DFT results

DD-PBE0 on HSE06 geometries predicts that $\mathrm{Mg_{B}}$–$\mathrm{V_{N}}$ in c-BN (charge +1, spin 1/2, about C3v symmetry, nucleus: B with 4 N at 1.55 to 1.57 Å, 2.58 Å from the atom with the most spin, mean of 3 alike) has an isotropic ¹¹B hyperfine coupling a of 3.31 MHz, an axial ¹¹B hyperfine coupling b (A∥ = a + 2b) of 0.73 MHz and a net spin on the atom (in its Voronoi cell) of 0.003 electrons.